Simulation summary

| Formula | Symmetry | Theory | Mean atomic volume of the structure optimised with a machine-learned potential and not with DFT [A^3/atom] | Energy of formation ΔEf from a machine-learned interatomic potential at the geometry optimized with that potential rather than DFT [eV atom⁻¹] | MLIP energy above competing phases (MLIP-relaxed structure, no DFT relaxation) [meV/atom] |
|---|---|---|---|---|---|
| InTlPd4Na2 | P4/mmm, #123 | a learned potential, on a structure that the potential relaxed and DFT didn't | 16.93 | -0.324 | 51 |
| Ni2TbSi6 | Cmcm, #63 | a learned potential, on a structure that the potential relaxed and DFT didn't | 15.27 | -0.352 | 139 |
| MoMgBa2N4 | Fddd, #70 | a learned potential, on a structure that the potential relaxed and DFT didn't | 18.31 | -0.617 | 298 |
| PdAu2Sn2Sb4 | R-3m | a learned potential, on a structure that the potential relaxed and DFT didn't | 23.64 | -0.169 | 53 |